Simulation summary

We ran r²SCAN+rVV10 on the band of the O-H stretch of hydrogen-bonded OH bonded to Si (one mode per cell) at the reacting site after the step O-Ru(C5H5)* + H2O → O-Ru(OH)* + CpH (earlier: RuCp2 binds at O-H and loses Cp as CpH) on α-cristobalite SiO2(101) with 4.9 single silanols per nm² (1.6 nm² cell) (remark: not checked against measurements; the product may have lower forms) and found that its surface-normal component of the infrared intensity per cell is 73 km/mol.